| compound | space group | functional | remark | energy of mixing from Pt4GeSi3 and Pd4GeSi3 in the Pm structure [meV/atom] |
|---|---|---|---|---|
| Pt2Pd2GeSi3 | Pm | LAK | doubtful: it includes the strain energy of another functional's geometry | -13.50 |